Calculated properties

Compound	Method	Remark	Result
CH2C(C)O* + O* → CHC(C)O* + OH* on Mo(110)	harmonic transition-state theory on r2SCAN+rVV10//rev-vdW-DF2	the same calculation in rev-vdW-DF2 missed its lab check on barriers	log10 of the site-normalized forward rate constant in s⁻¹ at unit coverages, 200 °C -4.8; log10 of the site-normalized forward rate constant in s⁻¹ at unit coverages, 300 °C -1.7; log10 of the site-normalized forward rate constant in s⁻¹ at unit coverages, 400 °C 0.5; log₁₀(k_−1/s⁻¹), reverse step, per site with θ = 1 for each reacting adsorbate, T = 300 °C 8.1
surface reaction TaF5* + Si* → TaF4* + SiF* on the Si-terminated TaSi2(10-12) surface	harmonic transition-state theory on r2SCAN+rVV10//rev-vdW-DF2	the same calculation in rev-vdW-DF2 missed its lab check on barriers	log10 of the site-normalized forward rate constant in s⁻¹ at unit coverages, 200 °C 5.0; log10 of the site-normalized forward rate constant in s⁻¹ at unit coverages, 300 °C 6.3; log10 of the site-normalized forward rate constant in s⁻¹ at unit coverages, 400 °C 7.2; log₁₀(k_−1/s⁻¹), reverse step, per site with θ = 1 for each reacting adsorbate, T = 300 °C 1.0
*Al(CH2CHCH2)Cl2 → *Al(CH2CHCH2)Cl + *Cl on the Al/Ni-terminated NiAl(110) facet	harmonic transition-state theory on rev-vdW-DF2	this method missed its lab check on barriers	log10 of the rate constant of the forward reaction in s⁻¹ at 200 °C 9.4; log10 of the rate constant of the forward reaction in s⁻¹ at 300 °C 10.1; log10 of the rate constant of the forward reaction in s⁻¹ at 400 °C 10.5; log₁₀(k_−1/s⁻¹), reverse step, per site with θ = 1 for each reacting adsorbate, T = 300 °C 12.3; log₁₀ of the surface reaction probability per collision from the gas phase at 300 °C 0.0
the reaction SiBr3N(CH3)2* → N(CH3)2* + SiBr3* on Si-terminated hexagonal MoSi2(10-11)	harmonic transition-state theory on RPBE//rev-vdW-DF2	a lower path, on which other bonds change too, may exist; the reactant is unbound in this method, so this means little	log10 of the rate constant of the forward reaction in s⁻¹ at 200 °C -4.5; log10 of the rate constant of the forward reaction in s⁻¹ at 300 °C -1.4; log10 of the rate constant of the forward reaction in s⁻¹ at 400 °C 0.7